## TiNbSe in P4/nmm
vdW-DF-cx results
density of states within about 0.4 eV of the Fermi level: 0.675 states/eV per atom

## SrNa6F8 in R-3, on the lattice of SrAg6F8
r2SCAN results
mean distance to the nearest neighbour: 2.251 Å
mean distance from the Na site to its 7 nearest neighbours: 2.597 Å